DFT (r2SCAN) predicts that CoNi7 (1 0 0) (space group Fm-3m, No. 225) has a γ_surf of 2.54 J m⁻².
DFT (r2SCAN) predicts that Rb2CaTeO4F2 (space group I4/mmm, No. 139) has a calculated density of 4.73 g/cm3 and an E_coh per atom of 4.17 eV atom⁻¹.
OFR2 predicts that Ni3OsAs4Se4 (space group P1, No. 1) has a magnetization M of 0.00 μB/atom.
the RPA on two polymorphs (on r²SCAN's orbitals) gives calcite-type SrCO3 (space group R-3c) a random-phase approximation (RPA) energy referenced to the alternative crystal structure of 60 meV atom⁻¹.
DFT (r2SCAN) gives Ta2WCo2Au2 (space group I4/mmm, No. 139) a calculated density of 16.34 g/cm3, a formation energy with respect to competing phases of 91 meV atom⁻¹, an E_coh per atom of 5.77 eV atom⁻¹ and a DOS at EF of 0.59 per eV per atom.
DFT-PBEsol predicts that Ce3Ru2ZnN (space group Fd-3m) has a calculated VBM–CBM gap of 0.00 eV.
As measured, Lu2O2S (P-3m1) has a density of 8.9 g/cm³. DFT (r2SCAN) predicts that Lu2O2S (space group P-3m1) has a calculated density of 8.95 g/cm3, a formation energy with respect to competing phases of -96 meV atom⁻¹ and an E_coh per atom of 6.92 eV atom⁻¹.
hybrid DFT (HSE06) gives AlSi3C3N (space group Pmn21) (carriers: holes) a HSE06 hole effective mass along the lightest direction of 0.33 m₀, an assured hole density-of-states effective mass (HSE06) of 1.01 m₀, a valence-band Nv*K* at the HSE06 level of 1.8, an assured hole complexity factor calculated with the HSE06 hybrid functional of 1.8 and a minimum same-k energy spacing between the topmost valence band and the next near the valence band maximum in HSE06 of 0.03 eV.
r²SCAN+U+rVV10 predicts that NaBi2FeO6 (10-17) (space group R3, No. 146) has a γ_surf of 0.86 J m⁻².
DFT (r2SCAN) gives Rh2CoAl (space group Fm-3m, No. 225) a magnetization M of 0.77 μB/atom.
DFT (r2SCAN) predicts that CsNiPd14BS2 (space group P1) has a bulk modulus B0 of 70 GPa.
r²SCAN+rVV10 gives NaYGeS3 (space group P21/m) a ΔEf of -1.48 eV atom⁻¹.